[WCl5(H2O)]− in water, spin-1 octahedral complex by ωB97M-V/SMD//B3LYP-D4 with no outer waters (remark: a species may have a lower form) -> HOMO energy -8.111 eV, LUMO energy (may be a diffuse state) -1.275 eV, continuum solvation energy -229.6 kJ/mol, dipole moment (about the center of mass) 9.17 D
[Mg(C2HO4)(H2O)4]+ in water, octahedral, singlet, ligand bound by 2 carboxyl O, protonated at carboxyl O; ligand, in any protonation state: oxalate by ωB97M-V/SMD//B3LYP-D4 with no outer waters -> HOMO energy -10.524 eV, LUMO energy (may be a diffuse state) 0.450 eV, continuum solvation energy -385.6 kJ/mol, dipole moment (about the center of mass) 18.36 D